Relaxed structures from a DFT study of F on As's site in Ga7AlAs8 (F-43m)

They can include metastable forms and reference structures, such as a clean host or a free molecule. Learned potentials proposed many of the starting structures, and made any amorphous part.

A periodic cell (Al8As63FGa56, charge +1, atomic moments summing to 0.5 μB), relaxed in r2SCAN:
128
Lattice="-11.3396 0 11.3396 0 11.3396 11.3396 -11.3396 11.3396 0" pbc="T T T"
As -1.416 1.412 1.414
As -4.253 4.248 1.418
As -7.088 7.082 1.42
As -9.932 9.905 1.414
Ga -5.672 2.834 2.838
Ga -0.027 2.837 2.843
Ga -14.174 11.337 2.84
As -9.918 12.737 4.211
As -4.252 1.417 4.254
As -1.435 4.25 4.253
As -7.087 4.25 4.252
As -9.925 7.08 4.253
As -4.255 7.083 4.254
As -12.76 9.915 4.254
As -7.085 9.907 4.252
Al -5.671 5.663 5.664
Ga -0.023 5.656 5.663
Ga -8.505 8.491 5.67
Ga -2.831 8.495 5.664
Ga -17.003 11.342 5.677
Al -11.343 11.327 5.675
Ga -14.181 14.166 5.68
Ga -8.638 14.004 5.828
As -7.087 1.417 7.086
As -9.925 4.247 7.085
As -4.254 4.252 7.085
As -12.758 7.082 7.086
As -7.084 7.077 7.083
As -1.413 7.084 7.09
As -15.584 9.923 7.09
As -9.92 9.917 7.082
As -4.245 9.911 7.09
As -7.03 12.733 7.102
As -12.747 12.754 7.083
As -9.908 15.628 7.095
Ga -8.506 5.665 8.496
Ga -16.996 8.521 8.524
Ga -11.341 8.502 8.503
Ga -5.669 8.491 8.499
Ga -19.841 11.338 8.504
Ga -14.168 11.341 8.507
Ga -8.514 11.325 8.512
Ga -17.001 14.166 8.499
Ga -11.338 14.163 8.509
Ga -14.172 16.999 8.502
Ga -11.334 19.843 8.508
As -9.931 1.412 9.917
As -7.083 4.249 9.911
As -12.763 4.251 9.914
As -15.586 7.085 9.925
As -9.921 7.08 9.919
As -4.248 7.082 9.922
As -18.429 9.924 9.925
As -12.754 9.919 9.922
As -7.073 9.92 9.92
As -1.421 9.917 9.922
As -15.59 12.753 9.923
As -9.915 12.756 9.926
As -4.251 12.752 9.926
As -12.749 15.594 9.919
As -7.083 15.591 9.933
As -9.93 18.423 9.932
Ga -14.174 2.835 11.338
Ga -17.004 5.673 11.345
Al -11.348 5.672 11.326
Ga -14.171 8.503 11.342
Ga -8.514 8.514 11.324
Al -16.998 11.326 11.328
Ga -11.343 11.338 11.338
Al -5.668 11.341 11.346
Ga -19.822 14.15 11.309
Ga -14.17 14.166 11.335
Ga -16.985 16.974 11.324
Al -11.341 17.004 11.347
Ga -14.172 19.837 11.346
Ga -8.5 19.838 11.337
Ga -11.339 22.67 11.337
Ga -8.504 14.176 11.35
As -9.922 4.21 12.741
As -7.034 7.102 12.736
As -18.434 12.73 12.734
As -12.75 7.081 12.756
As -15.59 9.921 12.756
As -9.917 9.925 12.758
As -4.25 9.922 12.757
As -12.756 12.755 12.759
As -7.084 12.755 12.756
As -15.601 15.571 12.775
As -9.925 15.591 12.76
As -12.763 18.415 12.76
Ga -8.675 5.861 13.985
Ga -19.826 11.303 14.149
Ga -14.183 5.675 14.169
Ga -17.003 8.497 14.168
Ga -11.347 8.514 14.165
Ga -14.169 11.33 14.169
Ga -8.504 11.348 14.177
Ga -17.046 14.146 14.169
Ga -11.34 14.174 14.177
Ga -14.182 17.003 14.179
Ga -8.505 17.003 14.176
Ga -11.348 19.832 14.177
Ga -16.986 19.859 14.203
As -9.921 7.102 15.633
As -12.751 9.92 15.6
As -7.084 9.932 15.595
As -15.593 12.761 15.585
As -9.926 12.757 15.594
As -12.763 15.589 15.593
As -15.616 18.396 15.607
F -18.231 16.13 16.102
Ga -16.983 11.313 16.984
Al -11.34 11.346 17.009
Ga -14.182 14.177 17.011
Ga -8.504 14.173 17.006
Al -17.085 17.024 17.019
Ga -11.342 17.004 17.008
Ga -14.185 19.83 17.01
Ga -19.821 19.872 17.038
As -9.931 9.93 18.431
As -12.763 12.756 18.422
As -15.622 15.605 18.394
As -18.421 18.458 18.458
Ga -14.173 11.34 19.843
Ga -11.346 14.172 19.838
Ga -14.19 17.006 19.83
Ga -16.985 14.198 19.86
Ga -19.819 17.035 19.872

A periodic cell (Al8As63FGa56, charge +2), relaxed in r2SCAN with forces of up to 0.18 eV/Å left:
128
Lattice="-11.3396 0 11.3396 0 11.3396 11.3396 -11.3396 11.3396 0" pbc="T T T"
Ga -5.67 5.672 0.006
Ga -8.501 8.498 0.002
As -1.426 1.41 1.413
As -4.261 4.248 1.418
As -7.092 7.079 1.42
As -9.933 9.913 1.413
Ga -5.679 2.836 2.84
Ga -0.051 2.842 2.843
Ga -2.853 5.674 2.826
Ga -11.344 8.498 2.844
Ga -5.665 8.487 2.826
Ga -8.5 11.284 2.847
As -9.944 12.736 4.217
As -4.258 1.417 4.252
As -1.448 4.249 4.25
As -7.088 4.252 4.257
As -9.924 7.08 4.251
As -4.257 7.082 4.252
As -12.774 9.908 4.252
As -7.089 9.89 4.255
Ga -5.669 0.004 5.675
Ga -8.504 2.836 5.666
Ga -2.852 2.825 5.678
Ga -11.338 5.672 5.673
Al -5.679 5.67 5.666
Ga -0.052 5.657 5.661
Ga -8.519 8.488 5.679
Ga -2.841 8.494 5.664
Al -11.373 11.314 5.682
Ga -5.681 11.285 5.665
Ga -8.756 13.921 5.944
As -7.092 1.416 7.085
As -9.928 4.247 7.083
As -4.264 4.251 7.08
As -12.765 7.078 7.085
As -7.092 7.082 7.086
As -1.424 7.089 7.098
As -15.601 9.914 7.082
As -9.935 9.915 7.084
As -4.247 9.91 7.098
As -12.768 12.75 7.088
As -7.04 12.728 7.124
As -9.949 15.637 7.122
Ga -8.502 -0.002 8.502
Ga -5.665 2.825 8.491
Ga -8.518 5.673 8.489
Ga -2.846 5.655 8.498
Ga -11.354 8.498 8.503
Ga -5.682 8.495 8.503
Ga -14.182 11.324 8.502
Ga -8.529 11.306 8.528
Ga -2.834 11.341 8.51
Ga -11.368 14.15 8.528
As -9.931 1.412 9.918
As -7.094 4.248 9.894
As -12.774 4.25 9.912
As -15.6 7.08 9.919
As -9.927 7.082 9.917
As -4.247 7.089 9.919
As -18.434 9.91 9.915
As -12.764 9.915 9.922
As -7.079 9.92 9.933
As -1.42 9.917 9.925
As -4.252 12.749 9.928
As -15.595 12.751 9.917
As -9.925 12.752 9.929
As -12.757 15.6 9.928
As -7.087 15.587 9.937
As -9.929 18.427 9.93
Ga -8.501 2.844 11.294
Al -11.369 5.684 11.314
Ga -5.684 5.656 11.291
Ga -14.182 8.499 11.332
Ga -8.529 8.518 11.32
Al -17.003 11.317 11.313
Ga -11.35 11.33 11.335
Ga -0.004 11.338 11.34
Ga -14.157 14.15 11.316
Ga -2.843 14.18 11.339
Ga -14.175 19.846 11.348
Al -5.679 11.352 11.351
Ga -8.509 14.171 11.35
Al -11.336 17.01 11.351
As -9.942 4.222 12.743
As -7.04 7.115 12.739
As -4.258 9.929 12.75
As -18.469 12.736 12.741
As -15.564 15.636 12.736
As -12.766 7.082 12.755
As -15.603 9.917 12.751
As -9.926 9.924 12.758
As -12.756 12.752 12.759
As -7.095 12.757 12.764
As -9.928 15.587 12.756
As -12.757 18.426 12.757
Ga -8.736 5.925 13.949
Ga -16.74 13.917 13.926
Ga -11.364 8.519 14.155
Ga -14.155 11.305 14.155
Ga -8.506 11.342 14.178
Ga -2.844 11.337 14.181
Ga -11.334 14.172 14.175
Ga -14.147 17.028 14.207
Ga -8.507 16.998 14.177
Ga -16.985 19.873 14.203
As -9.945 7.117 15.644
As -12.751 9.92 15.608
As -7.087 9.929 15.597
As -15.562 12.727 15.643
As -9.919 12.758 15.589
As -12.749 15.586 15.597
As -15.616 18.403 15.596
F -18.106 16.03 15.95
Al -11.333 11.354 17.006
Ga -14.154 14.2 17.037
Al -17.074 16.982 16.962
Ga -14.191 19.826 17.015
Ga -19.821 19.874 17.04
As -9.934 9.931 18.427
As -12.756 12.75 18.43
As -15.632 15.6 18.393
As -18.43 18.41 18.417
Ga -11.346 14.18 19.843
Ga -14.198 17.009 19.827
Ga -22.674 19.846 19.848
Ga -17.009 19.833 19.837
Ga -16.986 14.201 19.873
Ga -19.819 17.03 19.88

A periodic cell (Al4As31FGa28, charge +2), relaxed in r2SCAN with forces of up to 0.30 eV/Å left:
64
Lattice="0 11.3396 0 -11.3396 0 0 0 0 11.3396" pbc="T T T"
Al -5.697 0.008 0.031
Ga -0.035 0.004 0.021
Ga -2.863 2.832 0.015
Ga -8.509 2.855 0.004
Ga -2.853 8.52 0.003
As -1.441 1.43 1.44
As -9.976 4.229 1.422
As -4.252 4.326 1.427
As -7.066 7.131 1.411
As -1.427 7.109 1.417
As -9.943 9.948 1.441
As -4.271 9.933 1.427
As -7.123 1.464 1.478
Ga -8.794 5.963 2.584
Ga -2.854 0.003 2.841
Ga -5.498 2.762 2.764
Ga -0.053 8.552 2.837
Ga -0.068 2.859 2.877
Ga -2.834 5.731 2.855
Ga -5.668 8.538 2.869
Ga -8.515 11.338 2.866
As -9.989 1.395 4.254
As -4.256 1.412 4.327
As -1.475 4.263 4.276
As -9.985 7.126 4.31
As -4.282 7.09 4.267
As -7.12 9.918 4.271
As -1.468 9.926 4.285
F -6.412 4.449 4.437
Al -5.662 5.56 5.573
Ga -2.833 2.837 5.733
Ga -0.072 5.666 5.676
Ga -8.504 8.506 5.71
Ga -2.881 8.503 5.699
Ga -5.711 11.315 5.678
Al -0.05 11.308 5.717
Ga -8.81 2.566 5.976
As -7.084 7.009 7.022
As -7.076 1.401 7.14
As -1.436 1.406 7.13
As -9.99 4.294 7.139
As -4.272 4.25 7.099
As -1.441 7.102 7.106
As -9.93 9.921 7.109
As -4.286 9.931 7.108
Ga -2.869 -0.001 8.539
Ga -5.669 2.86 8.541
Ga -8.503 5.696 8.518
Ga -2.861 5.682 8.507
Ga -5.691 8.466 8.481
Ga -0.012 8.508 8.521
Ga -0.053 2.82 8.567
Ga -8.544 11.327 8.558
As -7.108 4.263 9.931
As -1.462 4.264 9.943
As -9.934 7.09 9.933
As -4.268 7.093 9.931
As -7.094 9.914 9.927
As -1.431 9.926 9.933
As -9.943 1.425 9.967
As -4.288 1.419 9.954
Ga -5.696 5.678 11.322
Al -0.039 5.689 11.33
Ga -8.545 8.54 11.337

A periodic cell (Al4As31FGa28, charge +1, atomic moments summing to 0.5 μB), relaxed in r2SCAN with forces of up to 0.41 eV/Å left:
64
Lattice="0 11.3396 0 -11.3396 0 0 0 0 11.3396" pbc="T T T"
As -1.453 1.409 1.405
As -7.123 1.461 1.438
As -9.968 4.25 1.385
As -4.267 4.301 1.399
As -7.122 7.082 1.407
As -1.429 7.099 1.379
As -9.939 9.922 1.405
As -4.289 9.92 1.391
Ga -5.588 2.83 2.804
Ga -0.051 2.852 2.801
Ga -8.544 5.649 2.803
Ga -2.834 5.705 2.813
Ga -5.687 8.493 2.806
Ga -0.036 8.515 2.814
Ga -8.508 11.322 2.822
Ga -2.883 11.337 2.808
As -9.991 1.383 4.206
As -1.454 4.249 4.228
As -9.948 7.081 4.216
As -4.281 7.075 4.226
As -7.115 9.895 4.231
As -1.476 9.915 4.234
As -4.281 1.417 4.28
F -6.32 4.339 4.42
Al -5.644 5.539 5.544
Ga -0.049 5.683 5.614
Ga -8.528 8.474 5.646
Ga -5.704 11.299 5.641
Ga -2.837 2.831 5.674
Ga -2.876 8.488 5.66
Al -0.055 11.294 5.663
Ga -8.812 2.569 5.918
As -7.097 6.982 6.967
As -7.089 1.384 7.094
As -1.44 1.396 7.076
As -4.267 4.231 7.072
As -9.995 4.286 7.094
As -1.436 7.086 7.069
As -9.943 9.897 7.061
As -4.282 9.913 7.074
Ga -5.712 8.448 8.431
Ga -5.683 2.844 8.503
Ga -0.059 2.814 8.516
Ga -8.502 5.67 8.489
Ga -2.869 5.678 8.475
Ga -0.017 8.496 8.495
Ga -8.55 11.299 8.506
Ga -2.866 11.332 8.501
As -9.945 1.41 9.911
As -4.289 1.41 9.916
As -7.109 4.245 9.912
As -1.467 4.254 9.903
As -9.937 7.074 9.903
As -4.289 7.084 9.893
As -7.098 9.903 9.888
As -1.436 9.918 9.91
Al -5.707 0.005 11.334
Ga -8.542 2.844 11.322
Ga -2.869 2.826 11.328
Ga -5.711 5.686 11.316
Al -0.037 5.668 11.303
Ga -8.53 8.505 11.315
Ga -2.868 8.504 11.31
Ga -0.025 11.335 11.331

A periodic cell (Al4As31FGa28, charge +2), relaxed in HSE06 with forces of up to 0.38 eV/Å left:
64
Lattice="0 11.3396 0 -11.3396 0 0 0 0 11.3396" pbc="T T T"
As -7.124 1.401 1.394
As -1.398 1.419 1.412
As -9.919 4.221 1.407
As -4.205 4.304 1.377
As -7.027 7.12 1.383
As -1.409 7.091 1.405
As -9.916 9.931 1.416
As -4.24 9.922 1.399
Ga -5.367 2.565 2.548
Ga -8.715 5.933 2.611
Ga -0.023 2.849 2.844
Ga -2.819 5.708 2.848
Ga -5.622 8.515 2.843
Ga -0.013 8.524 2.818
Ga -8.486 11.305 2.85
Ga -2.803 11.316 2.81
As -9.933 1.402 4.222
As -1.436 4.253 4.243
As -7.08 9.892 4.245
As -4.214 1.386 4.291
As -9.944 7.118 4.3
As -4.285 7.051 4.267
As -1.428 9.906 4.262
F -6.861 4.691 4.654
Al -5.761 5.624 5.617
Ga -2.822 2.856 5.689
Ga -0.038 5.657 5.655
Ga -8.488 8.523 5.7
Ga -2.857 8.479 5.672
Ga -5.68 11.297 5.652
Al -0.018 11.321 5.68
Ga -8.732 2.61 5.926
As -4.286 4.266 7.042
As -7.036 1.395 7.112
As -1.415 1.417 7.081
As -9.941 4.303 7.115
As -7.075 7.085 7.074
As -1.412 7.09 7.081
As -9.928 9.927 7.089
As -4.245 9.928 7.081
Ga -2.827 0.002 8.501
Ga -0.015 2.822 8.515
Ga -5.63 2.853 8.508
Ga -8.484 5.71 8.514
Ga -2.851 5.675 8.468
Ga -11.337 8.505 8.506
Ga -5.657 8.502 8.487
Ga -8.519 11.325 8.519
As -9.922 1.42 9.924
As -4.251 1.409 9.919
As -7.076 4.26 9.891
As -1.423 4.265 9.899
As -9.929 7.085 9.928
As -4.239 7.095 9.906
As -7.074 9.919 9.907
As -1.412 9.924 9.911
Ga -2.804 2.817 11.306
Ga -8.486 2.854 11.29
Ga -5.666 5.667 11.285
Al -0.012 5.672 11.326
Ga -8.515 8.524 11.316
Ga -2.821 8.507 11.325
Ga -11.338 11.333 11.329
Al -5.659 11.322 11.321

A periodic cell (Al4As31FGa28, charge +1, net moment 1 μB), relaxed in HSE06 with forces of up to 0.39 eV/Å left:
64
Lattice="0 11.3396 0 -11.3396 0 0 0 0 11.3396" pbc="T T T"
As -7.111 1.413 1.386
As -1.412 1.412 1.406
As -9.914 4.218 1.395
As -4.229 4.276 1.386
As -7.043 7.104 1.386
As -1.412 7.085 1.407
As -9.922 9.922 1.408
As -4.243 9.923 1.402
Ga -5.643 2.816 2.733
Ga -8.533 5.724 2.723
Ga -2.84 0.005 2.82
Ga -0.022 2.852 2.821
Ga -2.841 5.693 2.829
Ga -11.325 8.49 2.818
Ga -5.636 8.502 2.831
Ga -8.478 11.315 2.816
As -9.925 1.408 4.207
As -4.272 1.449 4.24
As -1.432 4.259 4.236
As -7.075 9.906 4.237
As -1.418 9.911 4.233
As -9.885 7.064 4.257
As -4.286 7.051 4.269
F -6.846 4.646 4.77
Ga -0.02 5.676 5.638
Ga -5.653 11.32 5.633
Ga -2.837 2.844 5.662
Al -5.736 5.635 5.662
Ga -8.488 8.509 5.672
Ga -2.846 8.488 5.652
Al -0.015 11.325 5.659
Ga -8.718 2.621 5.905
As -7.032 1.395 7.102
As -1.418 1.417 7.062
As -9.941 4.304 7.108
As -4.264 4.263 7.055
As -7.074 7.097 7.08
As -1.412 7.094 7.073
As -9.926 9.923 7.064
As -4.24 9.925 7.072
Ga -2.83 0.006 8.492
Ga -0.02 2.824 8.502
Ga -5.637 2.86 8.51
Ga -8.476 5.702 8.514
Ga -2.834 5.67 8.476
Ga -11.331 8.505 8.495
Ga -5.659 8.514 8.489
Ga -8.512 11.315 8.501
As -9.927 1.408 9.897
As -4.254 1.41 9.918
As -7.076 4.26 9.911
As -1.411 4.263 9.908
As -9.929 7.08 9.924
As -4.234 7.098 9.893
As -7.073 9.928 9.914
As -1.416 9.92 9.903
Ga -8.502 2.827 11.292
Ga -2.821 2.825 11.316
Ga -5.645 5.679 11.303
Al 0 5.669 11.338
Ga -8.511 8.511 11.32
Ga -2.825 8.505 11.326
Al -5.662 11.335 11.335
Ga -0.001 11.333 11.322

A periodic cell (Al4As31FGa28), relaxed in HSE06 with forces of up to 0.35 eV/Å left:
64
Lattice="0 11.3396 0 -11.3396 0 0 0 0 11.3396" pbc="T T T"
Al -5.669 0.004 0.002
Al -0.006 5.684 0
As -1.413 1.431 1.42
As -7.106 1.459 1.355
As -9.894 4.243 1.351
As -4.263 4.277 1.365
As -7.071 7.086 1.359
As -1.431 7.089 1.422
As -9.923 9.941 1.419
As -4.261 9.923 1.423
Ga -6.067 3.255 2.723
Ga -8.113 5.299 2.72
Ga -8.474 0.034 2.8
Ga -2.908 0.08 2.828
Ga -11.316 2.876 2.802
Ga -2.883 5.677 2.825
Ga -11.273 8.442 2.825
Ga -5.677 8.472 2.822
As -4.444 1.634 4.104
As -9.722 6.907 4.108
As -9.854 1.495 4.241
As -1.421 4.269 4.214
As -7.079 9.934 4.218
As -1.428 9.922 4.206
As -4.378 6.979 4.298
F -7.023 4.322 5.423
Al -11.334 0.016 5.622
Ga -5.638 0.062 5.565
Ga -2.888 2.838 5.579
Ga -11.293 5.707 5.566
Ga -8.51 8.465 5.578
Ga -2.874 8.476 5.624
Al -5.795 5.556 5.823
Ga -8.553 2.796 5.896
As -1.445 1.433 7.004
As -1.388 7.094 7.017
As -9.916 9.905 7.005
As -4.257 9.961 7.016
As -7.029 1.383 7.115
As -4.211 4.237 7.102
As -9.968 4.319 7.114
As -7.113 7.14 7.102
Ga -2.827 0.01 8.456
Ga -5.639 2.844 8.529
Ga -0.05 2.826 8.465
Ga -8.507 5.712 8.527
Ga -2.79 5.696 8.469
Ga 0 8.524 8.457
Ga -5.651 8.559 8.47
Ga -8.524 11.304 8.465
As -9.965 1.388 9.85
As -4.24 1.393 9.92
As -7.084 4.269 9.906
As -1.411 4.261 9.912
As -9.953 7.114 9.92
As -4.213 7.135 9.859
As -7.09 9.94 9.908
As -1.419 9.933 9.887
Ga -8.551 2.798 11.246
Ga -0.015 -0.001 11.327
Ga -2.835 2.832 11.326
Ga -5.62 5.724 11.269
Ga -8.517 8.52 11.328
Ga -2.823 8.528 11.331

A periodic cell (Al4As31FGa28, charge +2), relaxed in DD-RSH-CAM with forces of up to 0.63 eV/Å left:
64
Lattice="0 11.3396 0 -11.3396 0 0 0 0 11.3396" pbc="T T T"
As -7.125 1.401 1.393
As -1.4 1.419 1.411
As -9.919 4.22 1.406
As -4.211 4.309 1.382
As -7.022 7.114 1.389
As -1.404 7.09 1.404
As -9.916 9.929 1.416
As -4.24 9.928 1.396
Ga -5.383 2.579 2.561
Ga -8.703 5.917 2.622
Ga -0.024 2.848 2.844
Ga -2.819 5.709 2.849
Ga -5.62 8.516 2.844
Ga -0.008 8.521 2.822
Ga -2.806 11.321 2.815
Ga -8.486 11.303 2.85
As -9.935 1.4 4.223
As -1.437 4.253 4.242
As -7.081 9.89 4.244
As -4.221 1.392 4.295
As -4.293 7.043 4.271
As -9.937 7.111 4.303
As -1.427 9.906 4.264
F -6.86 4.689 4.655
Al -5.77 5.615 5.608
Ga -2.821 2.857 5.689
Ga -0.039 5.657 5.655
Ga -8.488 8.523 5.701
Ga -2.861 8.476 5.671
Ga -5.681 11.295 5.651
Al -0.019 11.322 5.678
Ga -8.72 2.621 5.911
As -4.293 4.269 7.033
As -7.032 1.401 7.105
As -1.41 1.417 7.079
As -9.933 4.307 7.109
As -7.071 7.079 7.066
As -1.412 7.09 7.081
As -9.929 9.932 7.086
As -4.245 9.928 7.081
Ga -2.827 0.002 8.501
Ga -0.01 2.826 8.511
Ga -5.628 2.853 8.508
Ga -8.483 5.712 8.514
Ga -2.855 5.674 8.464
Ga -11.336 8.505 8.506
Ga -5.658 8.498 8.485
Ga -8.515 11.33 8.515
As -9.921 1.42 9.922
As -4.254 1.406 9.924
As -7.077 4.259 9.889
As -1.422 4.268 9.899
As -9.932 7.082 9.934
As -4.238 7.094 9.906
As -7.072 9.92 9.907
As -1.412 9.925 9.911
Ga -2.807 2.821 11.31
Ga -8.486 2.854 11.288
Ga -5.667 5.666 11.283
Al -0.012 5.669 11.329
Ga -8.511 8.521 11.32
Ga -2.821 8.507 11.325
Ga -11.337 11.333 11.329
Al -5.663 11.322 11.324

A periodic cell (Al4As31FGa28, charge +1, net moment 1 μB), relaxed in DD-RSH-CAM with forces of up to 0.64 eV/Å left:
64
Lattice="0 11.3396 0 -11.3396 0 0 0 0 11.3396" pbc="T T T"
Al -0.002 5.668 -0.001
As -7.109 1.414 1.385
As -1.412 1.413 1.407
As -9.915 4.222 1.393
As -4.237 4.277 1.393
As -7.045 7.097 1.393
As -1.408 7.084 1.406
As -9.921 9.921 1.409
As -4.244 9.927 1.401
Ga -5.661 2.827 2.744
Ga -8.518 5.7 2.736
Ga -2.843 0.011 2.823
Ga -0.022 2.853 2.821
Ga -2.84 5.693 2.83
Ga -11.321 8.487 2.823
Ga -5.636 8.502 2.831
Ga -8.478 11.315 2.817
As -9.929 1.405 4.207
As -4.28 1.457 4.239
As -1.432 4.259 4.236
As -7.076 9.904 4.237
As -1.418 9.912 4.234
As -4.293 7.045 4.272
As -9.876 7.055 4.253
F -6.839 4.648 4.777
Ga -0.019 5.677 5.636
Ga -5.654 11.32 5.631
Ga -2.837 2.843 5.66
Al -5.739 5.63 5.66
Ga -8.491 8.508 5.67
Ga -2.849 8.486 5.652
Al -0.016 11.325 5.657
Ga -8.705 2.633 5.885
As -4.267 4.265 7.049
As -7.03 1.402 7.095
As -1.413 1.416 7.06
As -9.934 4.307 7.1
As -7.072 7.093 7.073
As -1.412 7.093 7.072
As -9.927 9.927 7.062
As -4.241 9.925 7.071
Ga -2.829 0.006 8.492
Ga -0.016 2.828 8.499
Ga -5.637 2.861 8.511
Ga -8.476 5.702 8.514
Ga -2.836 5.669 8.473
Ga -11.332 8.505 8.494
Ga -5.66 8.512 8.488
Ga -8.508 11.32 8.498
As -9.926 1.409 9.895
As -4.257 1.407 9.922
As -7.076 4.26 9.911
As -1.411 4.266 9.909
As -9.932 7.078 9.928
As -4.235 7.098 9.893
As -7.071 9.93 9.916
As -1.415 9.921 9.903
Ga -8.503 2.828 11.292
Ga -2.825 2.827 11.321
Ga -5.647 5.679 11.304
Ga -8.508 8.508 11.324
Ga -2.825 8.505 11.326
Al -5.663 11.335 11.337
Ga 0 11.333 11.322

A periodic cell (Al4As31FGa28), relaxed in DD-RSH-CAM with forces of up to 0.42 eV/Å left:
64
Lattice="0 11.3396 0 -11.3396 0 0 0 0 11.3396" pbc="T T T"
Al -5.669 0.006 0.007
Al -0.007 5.681 0.006
As -1.41 1.428 1.42
As -7.103 1.464 1.352
As -9.888 4.247 1.351
As -4.277 4.276 1.368
As -7.073 7.076 1.366
As -1.431 7.087 1.419
As -9.922 9.941 1.42
As -4.264 9.921 1.419
Ga -6.07 3.25 2.742
Ga -8.111 5.292 2.739
Ga -8.472 0.036 2.798
Ga -2.914 0.082 2.827
Ga -11.316 2.879 2.799
Ga -2.884 5.673 2.823
Ga -11.27 8.439 2.826
Ga -5.678 8.467 2.824
As -4.448 1.638 4.11
As -9.715 6.906 4.111
As -9.854 1.497 4.238
As -1.419 4.27 4.216
As -7.081 9.933 4.216
As -1.428 9.924 4.207
As -4.388 6.963 4.299
F -7.016 4.329 5.426
Al -11.332 0.019 5.616
Ga -5.642 0.06 5.567
Ga -2.887 2.842 5.582
Ga -11.292 5.707 5.568
Ga -8.507 8.466 5.583
Ga -2.88 8.47 5.618
Al -5.802 5.548 5.819
Ga -8.543 2.807 5.88
As -1.442 1.428 6.999
As -1.388 7.098 7.012
As -9.923 9.909 6.999
As -4.252 9.963 7.013
As -7.029 1.391 7.112
As -4.215 4.243 7.102
As -9.959 4.32 7.112
As -7.108 7.135 7.102
Ga -2.827 0.012 8.457
Ga -5.636 2.844 8.532
Ga -0.051 2.831 8.46
Ga -8.508 5.715 8.532
Ga -2.785 5.696 8.467
Ga 0.001 8.523 8.457
Ga -5.654 8.566 8.467
Ga -8.519 11.3 8.459
As -9.968 1.383 9.835
As -4.211 7.14 9.848
As -4.239 1.391 9.928
As -7.084 4.267 9.906
As -1.409 4.263 9.919
As -9.96 7.111 9.928
As -7.087 9.944 9.919
As -1.417 9.934 9.884
Ga -8.555 2.795 11.237
Ga -2.837 2.834 11.335
Ga -5.621 5.729 11.262
Ga -8.517 8.515 11.333
Ga -2.822 8.53 11.327
Ga -0.013 11.338 11.325

A periodic cell (Al4As31FGa28, charge +2), relaxed in HSE06 with forces of up to 0.30 eV/Å left:
64
Lattice="0 11.3396 0 -11.3396 0 0 0 0 11.3396" pbc="T T T"
Ga -0.009 -0.001 0.007
As -7.119 1.404 1.412
As -1.42 1.424 1.424
As -9.936 4.226 1.417
As -4.225 4.314 1.396
As -7.035 7.121 1.399
As -1.413 7.097 1.41
As -9.925 9.927 1.421
As -4.25 9.933 1.411
Ga -5.408 2.612 2.601
Ga -8.727 5.933 2.614
Ga -0.018 8.523 2.829
Ga -2.821 11.325 2.829
Ga -0.036 2.848 2.854
Ga -2.821 5.713 2.853
Ga -5.635 8.525 2.854
Ga -8.501 11.311 2.853
As -9.956 1.391 4.239
As -4.241 1.391 4.305
As -1.447 4.249 4.253
As -9.955 7.108 4.31
As -4.268 7.078 4.266
As -7.096 9.905 4.252
As -1.438 9.905 4.265
F -6.684 4.695 4.509
Al -5.721 5.632 5.598
Ga -2.829 2.845 5.702
Ga -0.054 5.655 5.667
Ga -8.499 8.521 5.703
Ga -2.856 8.491 5.683
Ga -5.692 11.295 5.668
Al -0.035 11.31 5.689
Ga -8.777 2.577 5.956
As -7.057 1.392 7.121
As -1.42 1.416 7.1
As -9.958 4.296 7.125
As -4.291 4.255 7.053
As -7.092 7.06 7.057
As -1.423 7.091 7.095
As -9.931 9.926 7.1
As -4.255 9.923 7.096
Ga -2.841 0.002 8.514
Ga -0.029 2.824 8.537
Ga -5.652 2.854 8.518
Ga -8.491 5.697 8.522
Ga -2.866 5.674 8.479
Ga -5.674 8.482 8.481
Ga -0.008 8.507 8.516
Ga -8.524 11.318 8.537
As -9.931 1.416 9.937
As -4.262 1.417 9.929
As -7.093 4.252 9.915
As -1.441 4.266 9.911
As -9.932 7.084 9.93
As -4.252 7.095 9.915
As -7.085 9.904 9.912
As -1.421 9.928 9.927
Ga -8.5 2.845 11.317
Ga -2.825 2.827 11.325
Ga -5.679 5.669 11.299
Al -0.021 5.674 11.328
Ga -8.521 8.519 11.326
Ga -2.835 8.511 11.336
Al -5.67 11.321 11.322
